[r²SCAN] AgRh2Ti3 [P4/mmm] (remark: doubtful): density of states within about 0.2 eV of the Fermi level = 0.801 states/eV per atom
[WC] Ta2Nb [I4/mmm]: density of states within about 0.2 eV of the Fermi level = 1.350 states/eV per atom, mean Fermi velocity = 5.054 10⁵ m/s
[r2SCAN+rVV10] ZrPtPd2 [P4/mmm] (remark: doubtful: the average over energy may be far from the value at the Fermi level itself, and can even change the other way): density of states within about 0.2 eV of the Fermi level = 0.253 states/eV per atom, mean Fermi velocity = 3.152 10⁵ m/s
[DFT-LDA] CSi2 [I4_1/amd]: density of states within about 0.2 eV of the Fermi level = 0.203 states/eV per atom
[DFT-LDA] Mn [R-3m], under biaxial strain of +2% in the (0001) plane, other dimensions fixed: density of states within about 0.2 eV of the Fermi level = 1.456 states/eV per atom, mean Fermi velocity = 2.884 10⁵ m/s, energy relative to the unstrained cell = 18.73 meV/atom, mean in-plane stress, positive in tension = 14.19 GPa
[MS-PBEl] Ga4SrBa [F-43m]: density of states within about 0.2 eV of the Fermi level = 0.546 states/eV per atom
[r2SCAN+D3(BJ)] Au2Ti [I4/mmm], ε_biax = +2.4% in the (100) plane: density of states within about 0.2 eV of the Fermi level = 0.436 states/eV per atom, mean Fermi velocity = 3.572 10⁵ m/s, spin polarisation near the Fermi level = 37.59 %, largest spin moment on one atom = 0.527 μB
[HSE] PtCuScMg [P4mm]: density of states within about 0.2 eV of the Fermi level = 0.412 states/eV per atom